First-principles data

At the RPA+rSE@PBEsol//r2SCAN+rVV10 level, acetylacetone (enol) adsorbed on Si0.5Ge0.5(100)-(2×1), with one H on each dimer atom (coverage 0.82 per nm², intact) (remark: not checked against measurements; one random arrangement of the alloy; at best metastable, as a reacted form is lower in r2SCAN+rVV10) shows an adsorption energy (negative if bound) of -0.49 eV.

At the harmonic transition-state theory on RPBE//rev-vdW-DF2 level, the surface reaction CH₃CHO_ads → CH₃CO_ads + H_ads on single-crystal Ru(0001) shows a log10 of the forward rate constant in s⁻¹ (200 °C) of 13.0, a log10 of the forward rate constant in s⁻¹ (300 °C) of 13.1, a log10 of the forward rate constant in s⁻¹ (400 °C) of 13.1, a log10 of the backward rate constant in s⁻¹ (300 °C, per site at unit coverages) of 5.1 and a log10 of the reaction probability per collision from the gas (300 °C) of -3.5.

According to ωB97M-V/SMD//B3LYP-D4, Sn-O bond breaking by OH⁻(aq) in SnO₂ modeled as a Sn(OH)₃-OSn(OH)₃ cluster (explicit solvation by 6 extra waters, 1 molar etchant, hydrolytic mechanism) (remark: this method missed its lab check; the change with temperature is unreliable; rough, as its top isn't a saddle; the metal has fewer neighbors than in many solids, so may react far more easily than its film; the metal may hold too few waters; ωB97M-V's barriers on metals are below measured ones; forms with a further bridge, which can be much lower, were left out) has a Gibbs energy barrier at 80 °C (largest rise from the reactants or any minimum reached first) of 36.1 kJ/mol and a log10 of the Eyring rate per bond in s⁻¹ (80 °C, 1 mol/L of etchant) of 7.5.

According to r2SCAN+rVV10, atomic O adsorbed on a free monolayer of h-BN (coverage 0.74 per nm²) has a net Bader charge on the adsorbate of -0.85 e, a vacuum level shift on adsorption of 0.25 eV and a magnitude of the adsorbate's Hirshfeld spin moment of 0.00 μB.

According to r2SCAN meta-GGA, fluorine substituting for oxygen in amorphous indium zinc oxide with In:Zn = 2:1 (O site, d(O–In) = 2.13, 2.17, 2.18, 2.24 Å in the pristine structure) (remark: a learned potential made the glass; not checked against measurements; one site in one model; in a larger cell the conduction band may take its electrons; includes a lasting rearrangement of the glass) has a transition level below conduction band (+1/-1) of -1.64 eV.

According to r2SCAN meta-GGA, the recoil ejection of Pd from the surface of Pd(110) without adsorbates (kick along the outward normal to the Pd atom, which has 7 Pd-Pd bonds to the surface and is outermost, 0.86 nm² cell at 0 K) (remark: this method missed its lab check on differences between elements' cohesive energies; r2SCAN probably overstates the slab's magnetism) has a frozen-atom removal energy (to take neutral Pd far away with every atom frozen) of 4.57 eV.

According to r2SCAN+rVV10, the polar Pca2₁ phase of ZrO₂ with 6.25 cat.% Gd and compensating vacancies on 1.56% of O sites (fully relaxed, single Zr₃₀Gd₂O₆₃ SQS) (remark: not checked against measurements) has a lattice constant a of 5.277 Å, a lattice constant b of 5.088 Å and a lattice constant c of 5.124 Å.

At the PBEsol (partly with r2SCAN force constants) + T-matrix and Boltzmann transport level, an Au-for-Sn substitution in rutile tin(IV) oxide (defect charge +1, conc. 1E20 cm-3, w/o free-carrier scattering, directional avg.) (remark: the same calculation in r2SCAN missed its lab check on dopants that give free carriers; the defect's scattering is probably a little low) shows a reduction of the lattice thermal conductivity at 300 K of 16 % and an added thermal resistivity at 300 K of 5.0 m K/kW.

At the r2SCAN ΔSCF on r2SCAN+rVV10 geometries level, a C atom (in C6H10; bonded to 3 H and C; one of 2 alike) of reacted 3-hexyne (turned into C7H13 (with CH3 from the slab, on Si)) on amorphous SiO₂ surface with Si-CH₃ species at an areal density of 4.1 nm⁻² (coverage 0.69 × 10¹⁴ cm⁻²) (remark: its lab check passed, but had no case like this; one small patch, and a learned potential made the glass; other products may be lower) shows a core-level C 1s binding energy (from the vacuum level of the adsorbate-free surface, calibrated to one measured line) of 289.34 eV.

According to r2SCAN+rVV10//rev-vdW-DF2, the reaction CHCHCHCHCHO* → CHCHCHCCHO* + H* on Ir(111) (remark: the same calculation in rev-vdW-DF2 missed its lab check) has an activation barrier from the adsorbed reactant of 0.44 eV.

According to RPBE-D3//r2SCAN+rVV10, atomic O adsorbed on bare amorphous Al2O3 (coverage 0.90 per nm²) (remark: not checked against measurements; one small patch, and a learned potential made the glass) has an adsorption energy (negative if bound) of -2.27 eV and an adsorption energy (against half a free O2 molecule) of 0.63 eV.

According to scalar-relativistic r2SCAN, the ruthenium–tungsten neutral-atom pair in isolation (lowest-lying state found, measured from the free-atom dissociation limit) (remark: not checked against measurements) has an interaction energy (0.35 Å apart) of 10809.6 eV, an interaction energy (0.4 Å apart) of 7394.5 eV, an interaction energy (0.45 Å apart) of 5142.2 eV, an interaction energy (0.5 Å apart) of 3616.7 eV, an interaction energy (0.6 Å apart) of 1926.1 eV and an interaction energy (0.7 Å apart) of 1096.0 eV.

At the r2SCAN+rVV10 level, an isolated slab with 6 metal-atom layers built from bulk P21/c HfO₂ in the (1̄11) orientation (bare slab, 2 La_Hf + 1 V_O per 44 Å² cell, La in the topmost cation layer) (remark: not checked against measurements) shows a mean effective coordination number of La of 5.4, a mean bond length of La of 2.359 Å, a mean Bader charge of La of 2.13 e, a shortest distance from La to La of 3.62 Å, a shortest distance from La to O vacancy of 1.96 Å and a mean change in the bond vectors far from the dopants of 0.01 Å.

At the rev-vdW-DF2 level, the band of the torsion of CH3 bonded to C (mixed with the skeletal bend at Hf bonded to three N and O; skeletal bend at N bonded to two C and Hf; one mode per cell) at the reacting site after the step O-H* + Hf(NEtMe)4 → O-Hf(NEtMe)3* + HNEtMe on fully passivated Si(100)-2×1 with one OH on each dimer atom along one side of the row and one H on each along the other (slab model with a cell area of 1.2 nm²) (remark: not checked against measurements; the product may have lower forms) shows an infrared intensity (per cell, field normal to the surface) of 1.1 km/mol.

According to HSE06 on r2SCAN geometries, a Ga atom (with a share of the trapped electrons; neighbours O at 1.88, 1.88 and 1.92 Å; nearest metal Ga at 2.48 Å; 4.72 Å from the defect) at an O vacancy holding one H (charge -1; as H on metal; the missing O was bonded to 2 Ga and 1 Zn; nearest metals Ga at 1.9 Å, Zn at 1.9 Å, Ga at 2.4 Å, Zn at 3.2 Å and Ga at 3.3 Å) in amorphous Ga-Zn oxide (Ga:Zn = 1:1) (remark: such values missed their lab check; a learned potential made the glass; metals trap two of the electrons, and in HSE06 such forms are almost never as stable as charge +1) has a quadrupole coupling C_Q of ⁷¹Ga of -23.8 MHz and a field-gradient asymmetry η of 0.47.

At the r2SCAN meta-GGA level, an O atom (bonded to 2 In and 1 Ga; to 1 In and 2 Ga without the defect; 3.68 Å from the defect) at an O vacancy (charge +2; the missing O was bonded to 1 In and 2 Ga; nearest metals Ga at 2.3 Å, Ga at 2.4 Å, In at 2.4 Å, Ga at 3.1 Å and Ga at 3.1 Å) in amorphous In-Ga oxide (In:Ga = 2:1) (remark: not checked against measurements; a learned potential made the glass; the structure isn't a minimum in HSE06; includes a lasting rearrangement of the glass; without the cell's charged background, about 0.2 eV higher per unit of positive charge; with the core hole its sign may differ) shows an initial-state O 1s binding-energy shift (relative to its element's mean in the defect-free film) of 0.26 eV and an initial-state O 1s binding-energy shift (relative to the same atom without the defect) of -0.37 eV.

According to HSE06 on r2SCAN geometries, a Ga atom (bonded to 4 O; 2.39 Å from the defect) at interstitial H (charge -1; as H on metal; nearest metals In at 1.8 Å, In at 2.0 Å, Ga at 2.4 Å, In at 2.9 Å and In at 3.5 Å) in amorphous indium-gallium oxide (3:1 In:Ga) (remark: such values missed their lab check; a learned potential made the glass; usually not the lowest form at this charge; includes a lasting rearrangement of the glass) has a quadrupole coupling C_Q of ⁷¹Ga of -13.6 MHz.

According to RPBE, a 5-atom Co cluster on Ti(0001) (unreacted with the surface) (remark: the same calculation in r2SCAN+rVV10 missed its lab check; a larger cell may hold a lower, longer shape; the slab's magnetism may be an artefact; its magnetic state differs between methods) has an energy of the heaped or upright form less the flat-lying form of 2.10 eV.

At the r2SCAN meta-GGA level, the 11 non-hydroxyl O atoms (those within 4 Å of the defect) at interstitial H (charge +1; as a hydroxyl; nearest metals Ga at 2.3 Å, Zn at 2.6 Å, Zn at 2.7 Å, Ga at 2.9 Å and In at 3.1 Å) in low-density a-InGaZnO₄ (ρ = 5.53 g/cm³) (remark: not checked against measurements; a learned potential made the glass; without the cell's charged background, about 0.2 eV higher per unit of positive charge) shows a mean initial-state O 1s binding-energy shift (relative to the same atoms without the defect) of 0.19 eV.

According to harmonic transition-state theory on r2SCAN+rVV10//rev-vdW-DF2, the surface reaction SiCl(CH₃)₃_ads → Si(CH₃)₃_ads + Cl_ads on single-crystal Co(0001) (remark: the same calculation in rev-vdW-DF2 missed its lab check on barriers) has a log10 of the forward rate constant in s⁻¹ (200 °C) of 6.5, a log10 of the forward rate constant in s⁻¹ (300 °C) of 7.4, a log10 of the forward rate constant in s⁻¹ (400 °C) of 8.1, a log10 of the backward rate constant in s⁻¹ (300 °C, per site at unit coverages) of -1.3 and a log10 of the reaction probability per collision from the gas (300 °C) of -3.1.

According to ωB97M-V/SMD//B3LYP-D4, the aqueous oxidation of the Ge-Ge bond of GeH2(GeH3)-GeH3 (a cluster model of germanium) by H2O2 with HCl (3 further explicit waters, etchant at 1 mol/L, its parts already together, one-step oxidation) (remark: this method missed its lab check) has a Gibbs energy of the reactant complex relative to the separated reactants (25 °C) of 28.0 kJ/mol and a Gibbs energy of the product complex relative to the separated reactants (25 °C) of -335.8 kJ/mol.

At the r2SCAN+rVV10 level, the reaction Al-O + H2O → Al-OH + H-O of one molecule with one Al-O bond in Zr₂Al₂O₇ (amorphous) (reaction at Al in 5-fold O coordination, cleaving a representative 1.81 Å bond to O that is linked to 1 Al and 2 Zr at 112° and 133° to the cleaved bond) (remark: not checked against measurements; a learned potential made the glass; other bonds change too; the search is unsure in glasses with a metal) shows an energy of the molecule beside the bond before it reacts (relative to the free gas and the empty glass) of 0.67 eV.

At the PBEsol on HSE06 geometries level, interstitial O in wurtzite AlN (P63mc) (charge -1, spin 1/2, about Cs symmetry, nucleus: Al with 4 N at 1.84 to 1.89 Å, 3.68 Å from the atom with the most spin, mean of 2 alike) (remark: this charge is never the stable one) shows a quadrupole coupling eQVzz/h of ²⁷Al of -2.43 MHz and a net spin on the atom (in its Voronoi cell) of 0.008 electrons.

At the LAK on r2SCAN geometries level, an O atom (bonded to 1 In and 2 Ga; 2.41 Å from the defect) at interstitial H (charge -1; as H on metal; nearest metals In at 1.7 Å, In at 2.1 Å, Zn at 2.9 Å, Ga at 3.0 Å and In at 3.1 Å) in amorphous oxide with a metal composition of In:Ga:Zn = 4:2:3 (remark: such values missed their lab check; a learned potential made the glass; usually not the lowest form at this charge) shows a quadrupole coupling C_Q of ¹⁷O of 4.12 MHz.

According to r2SCAN meta-GGA, Cu dopant at the coincident-lattice interphase boundary between Ru(0001) and body-centred cubic Ta(110) (1 solute per 0.76 nm², 6:5 surface unit cell match, twist angle 19.5°, Ta strain 0.2% and -1.8%) (remark: this method missed its lab check; an idealized interface, with no sites tried inside the Ta; the conductor would break within itself first) has a Rice-Wang change in the work of separation per solute atom (negative if embrittling) (solute on the Ta fracture surface) of -0.47 eV and a change in the work of separation per area (solute on the Ta fracture surface) of -0.10 J/m².

According to PBEsol ΔSCF on r2SCAN+rVV10 geometries, a Cl atom (bonded to Mo, and to Mg of the surface) of intact adsorbed MoO2Cl2 on bare MgO(100) (coverage 0.71 per nm²) (remark: its lab check passed, but had no case like this; a bond of the surface opens) has a core-level Cl 2p3/2 binding energy (from the vacuum level of the adsorbate-free surface, calibrated to one measured line) of 203.25 eV.

At the ωB97M-V/SMD//B3LYP-D4 level, the aqueous cleavage of the Ga-O bond of [Ga(OH)3-OSi(OH)3]⁻ (a cluster model of a silicate of Ga) by HF2⁻ (3 further explicit waters, etchant at 1 mol/L, a path on which the metal first binds the new group) (remark: this method missed its lab check; continuum solvation is poor at so high a charge; includes the metal's uptake of water; the metal may hold too few waters; forms with a further bridge, which can be much lower, were left out) shows an electronic energy of the product complex relative to the separated reactants of -69.4 kJ/mol.

According to PBEsol + harmonic transition-state theory on rescaled r2SCAN geometries and vibrations, N migration by the interstitial mechanism in Rh (Fm-3m) (remark: the same calculation in r2SCAN missed its lab check on diffusivities) has a log10 of the diffusivity in m²/s (100 °C) of -25.6, a log10 of the diffusivity in m²/s (400 °C) of -17.0, a log10 of the diffusivity in m²/s (800 °C) of -13.0, an activation energy of diffusion (Arrhenius slope at 400 °C) of 1.42 eV and a log10 of the diffusion prefactor D0 in m²/s (400 °C) of -6.3.

According to HSE06 on r2SCAN+rVV10 geometries, layered hexagonal (held flat) GaN with Gd on 8.33% of the cation sites (clamped to the wurtzite phase's (0001) plane at -1% biaxial strain, one quasi-random Ga44Gd4N48 cell) (remark: not checked against measurements; 4f levels left out) has a highest filled level relative to the wurtzite film's (aligned at the anions) of 0.10 eV and a lowest empty level relative to the wurtzite film's (aligned at the anions) of -0.05 eV.

At the r2SCAN meta-GGA level, Pt substituting for Ni at the (112) antiphase boundary in nickel monoaluminide (NiAl) (No. 221) (displacement vector 1/2[111̄]) shows a Bader charge of Pt (on the site nearest the fault plane) of -2.87 e, a distance from Pt to its nearest atom (on the site nearest the fault plane) of 2.542 Å, a Bader charge of Pt (far from the fault) of -3.09 e, a distance from Pt to its nearest atom (far from the fault) of 2.546 Å and a relaxation volume (far from the fault) of 5.8 Å³.

According to RPBE-D3//r2SCAN+rVV10, HCl adsorbed on the hydroxylated (1̄11) surface of monoclinic HfO₂ carrying 2.3 terminal OH, 2.3 bridging OH and 2.3 H₂O per nm² (coverage 0.76 per nm², reacted: split into Cl (on Hf) and H (on O), 1 Cl-H bond opened) (remark: not checked against measurements; other products may be lower) has a reactive adsorption energy from the gas (negative if exothermic) of -1.44 eV.

According to optB88-vdW//rev-vdW-DF2, CHNH adsorbed on N/Ti-terminated TiN(100) (remark: the same calculation in rev-vdW-DF2 missed its lab check) has a formation energy (against CH4(g), NH3(g) and H2(g)) of 1.68 eV.